Computed values

DFT (r2SCAN) run on PuLi5O6 [C2/m] finished: valence band effective density of states Nv at 300 K = 1.1e+20 cm^-3, valence-band separation Ev1 − Ev2 within the VBM spin channel = 0.24 eV, energy separation between the spin-up and spin-down valence-band maxima = 0.15 eV
DFT (r2SCAN) run on RhCoFe2P2 [Pmc2_1] finished: Fe 3d partial density of states at the Fermi level per eV per Fe atom = 0.73, Co 3d partial density of states at the Fermi level per eV per Co atom = 0.51, Rh 4d partial density of states at the Fermi level per eV per Rh atom = 0.49, P 3p partial density of states at the Fermi level per eV per P atom = 0.12
r²SCAN+U shifted to the HSE06 gap run on CrCaLi2O4 [I-42m] finished: refractive index in the long-wavelength limit = 1.89, optical dielectric constant = 3.56, optical constant n at 589 nm = 1.93, long-wavelength birefringence = 0.009, Δn(589 nm) = 0.010, Abbe's number = 31
DFT (r2SCAN) run on Zr4FeCoP2 [Pm] (remark: metallic, and in good metals electrons carry most of the heat) finished: B/G = 1.77, longitudinal speed of sound = 6.29 km s⁻¹, shear sound velocity = 3.57 km s⁻¹, average sound speed v_avg = 3.97 km s⁻¹, Debye temperature θD = 461 K, κph,min = 1.1 W m-1 K-1
r²SCAN+rVV10 run on LaNa2RbBr6 [R3] finished: mh* (ab plane) = 5.6 m_e, c-axis hole mass mh,c = 22 m_e
DFT (r2SCAN) run on GaPd3La [Imma] finished: product of resistivity and electron mean free path along the least favourable axis = 29.1 ×10⁻¹⁶ Ω m²
DFT (r2SCAN) run on Sc2H [Pna21] finished: average volume per atom = 17 Å3/atom
r²SCAN+U shifted to the HSE06 gap run on monoclinic trirutile Ta2CrO6 finished: calculated absorption onset energy minus bandgap = 0.20 eV, E_onset (direct absorption, α = 10/μm) = 1.64 eV, ideal solar cell efficiency for a 0.5 μm thick absorber with direct absorption only = 25.7 %